Calculated properties

formula  symmetry  theory  result
Y₂Au₃Sn₂  R-3m  r²SCAN  density of states at the Fermi level 0.34 per eV per atom
Ba₂CoCuN  P4/mmm  r²SCAN  Co quadrupolar coupling constant C_Q (absolute value) 10.6 MHz; max. NQR freq. (Co) 2.28 MHz; principal EFG component V_zz at the Cu site -1.49 ×10²¹ V/m²; η_Q(Cu) 0.00; Cu quadrupolar coupling constant C_Q (absolute value) 7.92 MHz; max. NQR freq. (Cu) 3.96 MHz
Ni₁₂Pt₃Cu  P4/mmm  r²SCAN  net magnetization 0.64 μB per atom
Cu₆AlO₈Cl  R-3m  r²SCAN  occupation n_3d per Cu atom 9.2; E_F-referenced center of mass of the occupied Cu 3d partial DOS -3.28 eV; occupation n_3p per Al atom 0.6; E_F-referenced center of mass of the occupied Al 3p partial DOS -5.19 eV; occupation n_3p per Cl atom 5.7; E_F-referenced center of mass of the occupied Cl 3p partial DOS -2.82 eV
VPd₆Au₃  P2₁/m  r²SCAN  V 3d PDOS at E_F (states/eV/V atom) 1.73; Pd 4d PDOS at E_F (states/eV/Pd atom) 0.51; Au 5d PDOS at E_F (states/eV/Au atom) 0.15
Ba₂MgAu₃Ge₄  P-4m2  r²SCAN  unscreened Drude plasma energy 4.07 eV; minimum principal-axis bare plasma energy ħω_p,min 2.68 eV; lowest plasmon excitation energy 12.04 eV; localized surface plasmon resonance quality factor −ε_1/ε_2 at 633 nm 0.05; solar-weighted absorptance of an optically thick sample 44 %; luminous transmittance T_lum for a 10 nm thin film 38 %
Ac₂MgN₂Br₂  I4/mmm  r²SCAN+rVV10  hole effective mass in the ab plane 0.67 m_e
Mn3Sb5O9I3  P-1  r²SCAN+U+rVV10  first-neighbor distance r(Sb–O) 1.95 Å; first-neighbor distance r(Mn–O) 2.01 Å; first-neighbor distance r(Mn–I) 2.88 Å